Relaxed structures from a DFT study of interstitial H near the interface of amorphous SiO2 on β-Ga2O3(010)

They can include metastable forms and reference structures, such as a clean host or a free molecule. Learned potentials proposed many of the starting structures, and made any amorphous part.

A periodic cell (Ga64HO176Si40, charge -1), relaxed in r2SCAN:
281
Lattice="12.2476 0 0 -2.7362 11.2917 0 0 0 24.9266" pbc="T T T"
O 8.714 5.079 0.348
Ga 9.914 6.562 0.309
Ga 6.702 5.077 0.546
O 9.791 2.688 0.56
O 5.918 1.424 0.722
O 1.203 3.098 0.711
O 8.132 10.31 0.715
O 5.175 4.172 0.798
Ga 0.149 4.598 0.832
O 4.587 7.028 0.842
O 8.494 7.846 0.76
O 3.826 9.567 0.782
O 1.117 6.141 0.883
O 0.656 8.842 0.93
Ga 5.404 10.371 0.878
Ga 4.035 0.637 0.997
Ga -2.278 11.091 1.105
O 2.149 0.501 1.196
Ga 2.884 6.372 1.256
O -1.447 6.772 1.983
Ga 0.385 7.521 2.17
Ga 6.986 1.524 2.271
Ga 4.412 3.79 2.339
O -0.823 4.124 2.337
O 6.872 5.848 2.31
O 6.312 8.928 2.349
Ga 2.887 9.449 2.292
O -2.166 9.672 2.317
O -0.078 1.123 2.378
Ga 1.727 1.896 2.366
O 3.695 2.087 2.367
O 7.729 3.209 2.389
Ga 9.648 3.351 2.423
Ga 5.665 7.204 2.449
Ga 8.281 9.058 2.439
O 8.205 0.152 2.458
O 3.104 5.085 2.542
O 1.763 10.863 2.49
O 2.397 7.654 2.563
Ga 9.856 6.542 3.618
O 9.18 4.804 3.747
Ga 11.167 0.862 3.844
Ga 7.184 4.552 3.78
O 8.556 7.838 3.828
O 0.072 8.502 3.794
Ga -1.066 9.94 3.777
O 6.049 1.305 3.867
O 9.93 2.219 3.881
O 1.485 2.957 3.889
O 5.356 3.97 3.927
Ga 0.224 4.284 3.861
O 0.858 6.01 3.919
O 3.937 9.583 3.869
Ga 5.753 10.201 3.887
O 7.78 10.404 3.882
O 2.266 0.395 3.981
Ga 4.233 0.678 3.978
Ga 2.835 6.282 4.047
O 4.693 6.894 3.956
O -1.488 6.707 5.242
Ga 0.344 7.325 5.339
Ga 8.324 9.064 5.349
O -2.081 9.675 5.332
O 8.298 0.045 5.423
O -0.092 1.074 5.389
Ga 7.083 1.419 5.375
Ga 1.745 1.68 5.359
O 3.745 1.97 5.443
O 7.699 3.173 5.37
Ga 9.66 3.408 5.384
O -0.757 4.009 5.378
O 6.97 5.679 5.375
O 6.316 8.813 5.386
Ga 2.951 9.357 5.39
Ga 4.373 3.729 5.474
O 3.119 5.073 5.504
Ga 5.742 7.035 5.467
O 2.338 7.593 5.461
O 1.719 10.713 5.455
O 9.19 4.703 6.832
Ga 9.753 6.476 6.774
O 8.544 7.857 6.819
O 2.272 0.327 6.941
Ga 11.16 0.833 6.901
O 6.066 1.178 6.909
O 9.912 2.163 6.854
O 1.528 2.845 6.862
Ga 0.308 4.207 6.858
Ga 7.191 4.469 6.883
O 0.876 5.963 6.931
O 0.103 8.451 6.9
O 3.94 9.531 6.937
Ga -1.08 9.848 6.866
Ga 5.786 10.107 6.889
O 7.804 10.371 6.888
Ga 4.245 0.596 6.972
O 5.349 3.896 7.032
Ga 2.889 6.242 7.013
O 4.75 6.826 7
Ga 1.767 1.644 8.327
Ga 9.716 3.311 8.342
O -1.516 6.616 8.343
Ga 8.307 9.049 8.321
O 8.293 0.021 8.409
O -0.045 0.968 8.415
O 7.713 3.071 8.356
O -0.701 3.921 8.354
O 7.081 5.661 8.41
Ga 0.327 7.216 8.423
O 6.302 8.794 8.407
O -2.091 9.607 8.391
Ga 7.033 1.35 8.454
O 3.747 1.949 8.515
O 3.118 5.043 8.519
Ga 5.804 6.984 8.527
O 2.322 7.557 8.454
Ga 2.927 9.32 8.464
O 1.701 10.692 8.523
Ga 4.417 3.738 8.662
O 8.488 7.785 9.745
O 1.428 2.746 9.837
O 9.319 4.556 9.769
Ga 9.706 6.386 9.846
O 10.053 2.07 9.855
Ga 0.264 4.153 9.874
Ga 7.362 4.357 9.892
Ga -1.106 9.687 9.938
Ga 5.777 10.117 9.85
O 7.788 10.334 9.888
O 2.242 0.172 9.988
Ga 4.195 0.619 10.04
Ga 11.235 0.723 9.961
O 6.011 1.181 9.996
O 0.86 5.877 9.965
Ga 2.871 6.265 10.011
O 4.768 6.862 10.027
O -0.099 8.198 10.014
O 3.927 9.581 9.979
O 5.514 4.095 10.124
Ga 1.752 1.623 11.29
O 7.858 3.103 11.258
Ga 9.723 3.172 11.325
Ga 8.101 8.747 11.283
O 3.593 1.851 11.448
O 3.473 5.045 11.395
Ga 5.313 5.715 11.38
O 7.264 5.721 11.389
O 2.35 7.537 11.351
O 9.886 9.571 11.384
O 8.164 0.109 11.469
Ga 6.997 1.546 11.524
O -0.661 3.797 11.46
O 6.271 9.122 11.508
O 0.028 0.818 11.609
Ga 0.54 7.13 11.644
Ga 3.053 9.186 11.574
O 9.901 6.233 11.652
O 1.597 10.395 11.75
Ga 3.451 3.491 12.24
Si 8.466 6.259 12.446
Si -2.272 10.757 12.484
O 1.633 3.142 12.578
Si 5.546 10.164 12.568
O -0.06 8.511 12.695
Si 0.29 4.117 12.805
O 0.578 5.67 12.797
O 8.146 7.778 12.828
O -0.725 11.08 12.843
O 9.819 2.275 12.91
Si 0.53 9.964 12.941
O 5.93 1.565 12.953
O 4.124 9.578 12.978
O 5.136 6.217 13.142
O 8.633 5.29 13.724
O 9.04 10.421 13.71
O 4.597 3.722 13.804
O 6.433 10.646 13.805
O -0.396 3.457 14.105
Si 5.79 2.535 14.186
Si 10.524 2.541 14.32
Si 4.583 5.388 14.367
O 7.09 3.379 14.522
O 1.065 10.035 14.463
Si 7.785 10.864 14.651
O 3.02 5.521 14.809
O 10.806 1.109 15.039
Si 8.336 4.302 14.958
O 9.584 3.375 15.326
O 5.288 1.695 15.44
O 1.301 7.53 15.489
O 5.56 5.57 15.617
Si 1.248 9.14 15.798
O 7.692 9.916 15.931
Si 2.293 6.348 16.023
O 8.01 5.095 16.311
O 5.154 9.175 16.408
O 2.652 9.579 16.461
Si 6.702 5.938 16.708
O 3.539 7.106 16.731
O 7.123 7.48 16.676
Si 6.697 9.019 16.828
O 0.13 9.466 16.918
O 3.287 1.346 16.981
Si 4.805 1.895 16.957
O 1.527 5.335 17.053
Si 3.804 8.662 17.108
O 4.887 3.477 17.322
O 5.737 1.099 18.012
O 0.913 1.874 18.061
O 6.231 5.521 18.193
Si 2.412 1.356 18.345
O 10.633 2.292 18.281
O 6.725 9.498 18.354
O 8.803 11.07 18.412
O 8.065 2.167 18.46
Si 0.014 9.665 18.529
Si 1.097 5.519 18.633
Si 5.342 4.268 18.684
O 3.765 8.675 18.73
Si 11.833 1.334 18.781
O -0.499 5.488 18.875
O -0.471 11.149 18.897
O 1.694 6.97 18.971
O -1.079 8.584 18.998
Si 6.67 1.741 19.182
Si 9.376 2.763 19.186
O 3.177 2.355 19.334
Si 7.871 10.078 19.308
O 9.476 4.354 19.434
O 1.388 9.47 19.359
O 4.09 4.821 19.517
O 6.075 3.188 19.647
Si 2.435 8.259 19.577
O 1.605 4.404 19.683
O 8.69 8.82 19.849
Si 10.645 5.292 20.045
Si 3.014 3.758 20.146
Si 10.142 8.261 20.184
O 6.813 0.709 20.399
O 11.856 1.379 20.413
O 9.95 6.69 20.375
O 7.224 10.861 20.55
O 9.401 2.125 20.667
O 2.765 7.923 21.104
Si 10.44 0.995 21.18
O -0.941 4.795 21.467
H 2.364 1.308 21.556
O -1.548 8.909 21.552
O 4.551 0.878 21.695
O 3.28 3.49 21.691
Si 6.071 0.413 21.83
O 3.518 10.133 22.188
Si 3.439 1.945 22.396
Si 2.988 8.661 22.524
O 10.539 0.97 22.725
O 6.823 1.222 23.013
Si 11.174 4.216 22.965
O 9.622 3.689 23.077
Si -1.907 8.763 23.107
O 0.124 3.15 23.193
O 4.141 7.765 23.277
O 1.592 8.592 23.348
O 8.772 9.246 23.337
O 4.671 2.534 23.561
O 10.378 7.263 23.646
O 2.406 1.823 23.741
O -0.868 9.69 23.935
Si 6.089 2.131 24.131
O 6.361 6.257 24.078
Si 0.976 2.222 24.227
Si 5.322 7.441 24.299
O 7.279 3.315 24.37
O -0.968 5.068 24.388
Si 0.722 9.513 24.399
O 1.441 10.939 24.422
Ga 10.31 0.93 24.489
Si 8.877 3.628 24.497
O 6.293 8.798 24.484
O -0.04 0.989 24.64
O 8.665 0.338 24.694
Si 7.922 8.987 24.667

A periodic cell (Ga64HO176Si40, charge +1), relaxed in r2SCAN:
281
Lattice="12.2476 0 0 -2.7362 11.2917 0 0 0 24.9266" pbc="T T T"
O 1.304 3.152 0.118
O 8.795 5.058 0.394
Ga 9.854 6.678 0.428
O 9.924 2.632 0.481
O 7.794 10.465 0.549
Ga 0.219 4.502 0.624
Ga 6.815 5.037 0.611
Ga 4.092 1.106 0.702
O 4.538 7.046 0.7
O 3.447 9.603 0.697
Ga -1.996 11.008 0.748
O 6.08 1.28 0.768
O 5.271 4.191 0.792
O 8.402 8.005 0.801
O 1.12 6.08 0.903
Ga 5.332 10.204 0.92
O 2.28 0.687 0.977
O 0.926 8.755 1.036
Ga 2.891 6.311 1.228
O -1.464 6.808 2.04
O 0.027 1.063 2.223
O -0.728 4.084 2.191
Ga 0.43 7.37 2.249
O -2.155 9.745 2.188
Ga 4.489 3.825 2.338
O 6.939 5.866 2.321
O 6.182 8.922 2.269
O 8.127 0.029 2.415
Ga 7.023 1.506 2.4
Ga 1.812 1.704 2.445
O 3.78 2.138 2.355
O 7.795 3.181 2.366
Ga 9.731 3.366 2.39
Ga 5.661 7.156 2.407
Ga 8.313 9.125 2.43
O 1.793 10.983 2.395
O 3.15 5.067 2.527
Ga 2.7 9.446 2.52
O 2.519 7.589 2.591
Ga 11.267 0.856 3.708
O 9.239 4.794 3.704
Ga 9.846 6.556 3.668
Ga -1.071 9.912 3.699
O 10 2.195 3.804
O 1.518 2.927 3.831
Ga 0.27 4.263 3.757
Ga 7.249 4.528 3.811
O 0.854 6.022 3.84
O 8.56 7.879 3.795
O 0.132 8.519 3.767
O 7.773 10.417 3.781
O 2.283 0.382 3.891
Ga 4.273 0.686 3.942
O 6.091 1.302 3.945
O 5.421 3.975 3.925
O 4.749 6.86 3.94
O 3.917 9.568 3.911
Ga 5.756 10.166 3.921
Ga 2.889 6.274 4.045
O -0.061 1.05 5.306
O 7.761 3.163 5.334
O -0.71 4.01 5.29
O -1.477 6.725 5.258
O 6.339 8.812 5.337
O -2.058 9.668 5.272
O 8.321 0.028 5.423
Ga 1.767 1.677 5.352
O 3.756 1.962 5.391
Ga 9.725 3.383 5.357
O 7.047 5.68 5.367
Ga 0.363 7.314 5.358
O 2.354 7.58 5.444
Ga 8.346 9.063 5.355
O 1.726 10.713 5.434
Ga 7.128 1.42 5.452
Ga 4.398 3.717 5.455
O 3.132 5.056 5.473
Ga 5.799 7.018 5.452
Ga 2.949 9.351 5.465
Ga 11.199 0.82 6.838
O 9.953 2.151 6.811
O 1.535 2.84 6.832
Ga 0.318 4.204 6.81
O 9.233 4.686 6.803
Ga 9.769 6.466 6.805
O 8.562 7.851 6.81
Ga -1.069 9.84 6.835
O 7.832 10.359 6.84
O 2.28 0.323 6.888
O 6.081 1.163 6.938
Ga 7.233 4.461 6.889
O 0.881 5.964 6.882
O 0.12 8.45 6.891
Ga 5.815 10.105 6.914
Ga 4.256 0.585 6.976
O 5.383 3.886 6.996
Ga 2.912 6.231 6.998
O 4.781 6.817 6.962
O 3.968 9.525 6.967
Ga 1.78 1.636 8.309
O 7.736 3.056 8.325
Ga 9.74 3.291 8.325
O -0.684 3.918 8.308
Ga 8.33 9.039 8.332
O 8.317 0.023 8.415
O -0.028 0.955 8.366
O 7.109 5.657 8.394
O -1.505 6.608 8.367
Ga 0.338 7.204 8.43
O 2.337 7.549 8.423
O 6.328 8.79 8.383
O -2.071 9.595 8.364
Ga 7.046 1.342 8.494
O 3.758 1.935 8.473
O 3.135 5.032 8.476
Ga 5.826 6.976 8.506
Ga 2.945 9.31 8.498
O 1.711 10.676 8.517
Ga 4.435 3.726 8.63
O 9.322 4.538 9.746
O 10.079 2.064 9.829
O 1.433 2.733 9.809
Ga 0.274 4.146 9.84
O 8.511 7.769 9.754
Ga 11.26 0.714 9.926
Ga 7.365 4.344 9.894
O 0.88 5.869 9.917
Ga 9.715 6.36 9.881
Ga -1.098 9.678 9.928
Ga 5.803 10.123 9.867
O 7.812 10.326 9.852
O 2.25 0.162 9.959
Ga 4.202 0.598 10.045
O 6.016 1.165 10.017
Ga 2.879 6.259 9.979
O 4.776 6.865 9.989
O -0.086 8.193 10.014
O 3.952 9.584 9.995
O 5.518 4.086 10.086
O 7.864 3.074 11.235
Ga 1.752 1.615 11.274
Ga 9.735 3.162 11.309
O 3.478 5.048 11.345
O 2.367 7.543 11.314
Ga 8.126 8.722 11.301
O 3.595 1.843 11.412
O -0.647 3.792 11.425
Ga 5.303 5.741 11.371
O 7.235 5.695 11.398
O 9.899 9.557 11.378
O 8.176 0.106 11.489
O 6.305 9.132 11.508
O 0.04 0.802 11.584
Ga 6.994 1.531 11.562
Ga 0.569 7.141 11.644
Ga 3.073 9.182 11.594
O 9.861 6.144 11.69
O 1.614 10.387 11.776
Ga 3.455 3.491 12.18
O 1.644 3.139 12.544
Si 8.426 6.221 12.481
Si -2.261 10.748 12.479
Si 5.57 10.156 12.586
O -0.04 8.502 12.707
Si 0.299 4.114 12.775
O 0.598 5.665 12.759
O 8.143 7.752 12.837
O -0.714 11.071 12.839
O 9.824 2.28 12.899
O 5.897 1.539 12.972
O 4.151 9.56 12.991
Si 0.541 9.956 12.967
O 5.065 6.301 13.111
O 4.619 3.776 13.698
O 9.045 10.412 13.698
O 8.519 5.279 13.784
O 6.447 10.627 13.832
O -0.385 3.46 14.077
Si 5.737 2.55 14.171
Si 10.536 2.544 14.306
Si 4.549 5.416 14.315
O 1.05 10.015 14.504
O 7.093 3.266 14.567
Si 7.808 10.862 14.662
O 3.002 5.528 14.817
O 10.826 1.112 15.026
Si 8.303 4.243 14.998
O 9.604 3.377 15.321
O 5.051 1.836 15.419
O 5.554 5.489 15.551
O 1.296 7.524 15.588
Si 1.265 9.144 15.852
O 7.735 9.927 15.958
Si 2.318 6.34 16.064
O 7.94 4.97 16.386
O 7.127 7.418 16.458
O 5.227 9.217 16.537
O 2.698 9.571 16.468
Si 6.66 5.903 16.657
O 3.593 7.103 16.732
Si 6.79 8.944 16.816
Si 4.629 2.048 16.946
O 0.179 9.519 17
O 3.112 1.514 17.055
O 1.593 5.305 17.116
Si 3.848 8.659 17.127
O 4.696 3.611 17.386
O 5.617 1.234 17.939
O 6.115 5.631 18.162
O 0.815 1.953 18.319
O 10.56 2.356 18.436
O 6.99 9.156 18.39
O 8.704 11.122 18.436
Si 2.329 1.446 18.463
O 8 2.165 18.51
Si 0.039 9.747 18.601
Si 5.256 4.383 18.714
Si 1.06 5.542 18.655
O -0.549 5.498 18.811
O 3.756 8.657 18.753
Si 11.713 1.349 18.933
O 1.579 7.046 18.921
O -0.45 11.227 18.982
Si 6.547 1.818 19.13
O -1.064 8.716 19.14
Si 9.265 2.829 19.27
O 1.42 9.549 19.437
Si 7.842 10.092 19.361
O 3.106 2.395 19.507
O 9.362 4.433 19.46
Si 2.397 8.269 19.545
O 6.03 3.28 19.62
O 4.075 4.884 19.691
O 1.591 4.519 19.813
Si 10.55 5.419 19.956
O 8.799 9.173 20.245
O 6.509 0.754 20.343
Si 2.982 3.82 20.271
O 9.864 6.832 20.27
Si 10.188 8.402 20.355
O 6.894 10.914 20.385
O 11.646 1.26 20.573
O 9.243 2.198 20.765
O 2.719 7.826 21.062
Si 10.154 0.934 21.215
O -0.992 4.987 21.369
Si 5.812 0.4 21.75
O 4.282 0.923 21.791
O 3.255 3.445 21.831
O -1.418 8.868 21.775
O 3.356 10.119 22.106
Si 3.204 8.538 22.394
Si 3.47 2.041 22.692
O 10.048 0.705 22.768
O -0.128 3.019 22.823
Si 11.125 4.282 22.793
O 6.572 1.198 22.928
O 4.501 7.698 22.933
O 1.962 1.473 22.962
O 9.565 3.808 22.965
Si -2.003 8.856 23.279
O 8.575 9.08 23.257
O 2.149 8.341 23.622
Si 0.806 2.165 23.836
O 10.445 7.369 23.847
O 4.146 2.219 24.126
H 0.394 10.647 24.135
O -0.927 5.026 24.241
O 6.552 6.278 24.154
Si 5.395 7.351 24.209
O -1.371 9.969 24.243
Si 7.05 1.505 24.391
O 7.544 3.067 24.409
O 1.359 10.762 24.356
Ga 10.254 0.872 24.53
O -0.123 0.989 24.495
Si 9.054 3.665 24.463
O 6.126 8.85 24.514
Si 7.78 9.055 24.627
O 8.296 0.471 24.757
Si 1.941 9.315 24.885

A periodic cell (Ga64HO176Si40, charge +1), relaxed in HSE06:
281
Lattice="12.2476 0 0 -2.7362 11.2917 0 0 0 24.9266" pbc="T T T"
O 1.225 3.107 0.094
H 3.209 10.219 0.216
O 8.768 5.151 0.343
O 9.94 2.735 0.425
Ga 6.747 5.096 0.533
Ga 9.779 6.759 0.501
O 7.651 10.533 0.535
Ga 0.216 4.533 0.56
Ga 4.096 0.945 0.691
O 6.118 1.372 0.824
O 5.221 4.244 0.753
O 4.58 7.128 0.773
O 8.397 8.087 0.787
O 3.873 9.758 0.812
O 1.127 6.088 0.889
O 2.225 0.649 1.022
O 0.511 8.755 0.985
Ga 5.636 10.394 0.987
Ga -2.173 11.253 1.024
Ga 2.886 6.402 1.203
O -1.517 6.821 2.078
O -0.719 4.137 2.162
Ga 0.39 7.417 2.23
O -2.242 9.814 2.192
O 0.012 1.208 2.32
O 3.785 2.141 2.333
Ga 4.463 3.847 2.291
O 6.929 5.903 2.272
O 6.281 8.966 2.298
Ga 7.083 1.562 2.421
O 7.834 3.241 2.367
Ga 9.751 3.429 2.396
Ga 5.668 7.207 2.396
Ga 2.823 9.526 2.379
O 1.78 10.972 2.407
O 8.304 0.178 2.501
Ga 1.9 1.767 2.485
O 3.177 5.158 2.505
O 2.444 7.713 2.493
Ga 8.259 9.109 2.49
Ga 0.279 4.309 3.735
O 9.237 4.835 3.729
Ga 9.855 6.583 3.72
Ga -1.082 9.942 3.71
Ga 11.236 0.91 3.789
O 10.014 2.27 3.821
O 1.538 2.984 3.844
Ga 7.24 4.576 3.776
O 0.867 6.067 3.82
O 8.576 7.905 3.846
O 0.051 8.519 3.782
O 7.8 10.46 3.84
O 2.279 0.408 3.897
Ga 4.304 0.694 3.941
O 6.118 1.322 3.941
O 5.415 3.997 3.875
O 4.734 6.949 3.921
O 3.952 9.634 3.867
Ga 2.879 6.331 4.017
Ga 5.775 10.235 3.966
O -0.048 1.095 5.343
O 7.757 3.204 5.338
O -0.694 4.055 5.275
O 7.011 5.711 5.34
O -1.466 6.744 5.296
O -2.058 9.717 5.291
Ga 1.784 1.715 5.362
O 3.764 1.996 5.371
Ga 9.724 3.448 5.362
Ga 4.404 3.756 5.418
O 3.16 5.116 5.45
Ga 5.78 7.061 5.441
Ga 0.365 7.358 5.358
O 2.351 7.633 5.401
O 6.344 8.852 5.355
Ga 8.351 9.109 5.394
Ga 2.974 9.391 5.412
O 1.747 10.749 5.431
O 8.322 0.075 5.466
Ga 7.127 1.465 5.465
O 9.973 2.202 6.809
O 1.541 2.877 6.835
Ga 0.322 4.242 6.8
O 9.227 4.731 6.802
Ga 9.777 6.505 6.835
O 8.575 7.893 6.834
O 2.293 0.356 6.892
Ga 11.201 0.858 6.866
O 6.08 1.202 6.947
Ga 7.227 4.495 6.869
O 0.9 5.998 6.872
O 0.117 8.479 6.9
O 3.961 9.552 6.943
Ga -1.063 9.872 6.852
Ga 5.808 10.132 6.936
O 7.832 10.399 6.866
Ga 4.266 0.608 6.974
O 5.379 3.914 6.969
Ga 2.919 6.259 6.99
O 4.782 6.856 6.959
Ga 1.784 1.675 8.305
O 7.743 3.079 8.316
Ga 9.746 3.322 8.325
O -0.674 3.953 8.302
O 8.3 0.04 8.432
O -0.015 0.979 8.379
O 7.102 5.679 8.379
O -1.496 6.632 8.388
Ga 0.352 7.23 8.434
O 2.344 7.575 8.414
O 6.327 8.814 8.393
Ga 8.333 9.076 8.354
O -2.062 9.625 8.38
Ga 7.045 1.372 8.502
O 3.758 1.967 8.472
O 3.151 5.063 8.466
Ga 5.824 6.999 8.505
Ga 2.951 9.335 8.482
O 1.727 10.711 8.511
Ga 4.445 3.757 8.608
O 9.322 4.559 9.741
O 10.103 2.091 9.825
O 1.429 2.749 9.814
Ga 0.276 4.166 9.841
O 8.516 7.793 9.763
Ga 11.27 0.732 9.936
Ga 7.373 4.356 9.877
O 0.894 5.883 9.912
Ga 9.711 6.379 9.889
Ga -1.089 9.692 9.946
Ga 5.799 10.139 9.876
O 7.811 10.354 9.851
O 2.263 0.173 9.972
Ga 4.198 0.643 10.025
O 6.013 1.188 10.021
Ga 2.889 6.268 9.98
O 4.784 6.866 9.991
O -0.071 8.213 10.018
O 3.949 9.59 9.991
O 5.531 4.104 10.06
O 7.872 3.076 11.212
Ga 1.754 1.626 11.27
Ga 9.736 3.17 11.307
O 3.496 5.037 11.335
O 2.376 7.545 11.314
Ga 8.13 8.727 11.315
O 3.59 1.858 11.416
O -0.648 3.809 11.424
Ga 5.312 5.732 11.361
O 7.243 5.699 11.386
O 9.893 9.575 11.386
O 8.157 0.115 11.493
O 6.321 9.163 11.51
O 0.053 0.807 11.59
Ga 6.988 1.548 11.569
Ga 0.583 7.15 11.647
Ga 3.071 9.19 11.593
O 9.856 6.157 11.69
O 1.613 10.375 11.799
Ga 3.443 3.498 12.2
O 1.635 3.147 12.545
Si 8.423 6.221 12.476
Si -2.259 10.757 12.493
Si 5.566 10.17 12.585
O -0.053 8.498 12.703
Si 0.294 4.121 12.775
O 0.598 5.667 12.751
O 8.134 7.746 12.838
O 9.827 2.302 12.9
O -0.715 11.063 12.857
O 5.907 1.551 12.986
O 4.162 9.549 12.983
Si 0.535 9.945 12.975
O 5.097 6.251 13.116
O 4.6 3.748 13.724
O 9.034 10.427 13.703
O 8.518 5.268 13.767
O 6.439 10.651 13.827
O -0.388 3.471 14.078
Si 5.738 2.542 14.197
Si 10.533 2.557 14.309
Si 4.554 5.391 14.32
O 1.047 9.989 14.506
O 7.088 3.276 14.578
Si 7.793 10.875 14.664
O 3.008 5.541 14.795
O 10.818 1.123 15.024
Si 8.3 4.254 14.994
O 9.599 3.388 15.321
O 5.085 1.81 15.45
O 5.529 5.436 15.573
O 1.293 7.499 15.589
Si 1.243 9.116 15.85
O 7.692 9.933 15.952
Si 2.335 6.334 16.055
O 7.945 5.003 16.369
O 7.039 7.416 16.404
O 2.653 9.56 16.495
O 5.181 9.257 16.572
Si 6.637 5.891 16.655
O 3.595 7.114 16.723
Si 6.742 8.939 16.793
Si 4.645 2.002 16.974
O 0.127 9.474 16.966
O 3.126 1.475 17.064
O 1.647 5.271 17.095
Si 3.812 8.665 17.154
O 4.721 3.559 17.418
O 5.598 1.171 17.983
O 6.123 5.598 18.165
O 0.827 1.866 18.318
O 10.555 2.108 18.386
O 6.98 9.084 18.365
Si 2.348 1.382 18.472
O 8.005 1.986 18.52
O 8.81 10.937 18.474
Si 1.11 5.46 18.634
Si -0.028 9.67 18.566
Si 5.298 4.332 18.733
O -0.499 5.371 18.735
O 3.704 8.639 18.775
Si 11.758 1.188 18.921
O 1.607 6.951 18.961
O -1.181 8.655 19.027
O -0.455 11.16 18.971
Si 6.546 1.739 19.165
Si 9.293 2.651 19.222
O 9.422 4.253 19.332
O 1.322 9.435 19.425
Si 7.856 9.958 19.36
O 3.125 2.317 19.527
O 6.114 3.241 19.608
Si 2.363 8.216 19.58
O 4.125 4.797 19.732
O 1.634 4.434 19.783
Si 10.578 5.256 19.844
O 9.84 6.651 20.102
Si 10.127 8.216 20.241
Si 3.012 3.745 20.286
O 8.72 8.963 20.266
O 6.473 0.724 20.413
O 6.923 10.82 20.355
O 11.686 1.139 20.558
O 9.298 2.103 20.749
O 2.678 7.847 21.108
Si 10.193 0.828 21.185
O -0.983 4.847 21.273
O -1.417 8.593 21.646
Si 5.775 0.397 21.831
O 4.248 0.905 21.84
O 3.235 3.398 21.856
O 3.259 10.127 22.193
Si 2.909 8.585 22.504
O 10.079 0.559 22.729
Si 3.434 2.003 22.74
Si 11.108 4.209 22.725
O -0.264 2.857 22.825
O 1.914 1.444 22.945
O 9.521 3.842 22.925
O 6.549 1.237 22.975
O 4.157 7.773 23.2
Si -1.809 8.749 23.183
O 8.888 9.328 23.401
O 1.619 8.427 23.471
Si 0.768 2.112 23.822
O 10.438 7.335 23.903
O -0.737 9.751 23.877
O -0.854 5 24.108
O 6.421 6.3 24.073
O 4.073 2.171 24.185
Si 5.333 7.444 24.22
O 6.23 8.858 24.341
Ga 10.214 0.989 24.44
Si 7.029 1.612 24.422
O 7.512 3.182 24.404
Si 9.034 3.76 24.434
O -0.139 0.89 24.5
Si 0.763 9.407 24.484
Si 7.837 9.133 24.58
O 1.719 10.698 24.61
O 8.335 0.655 24.774
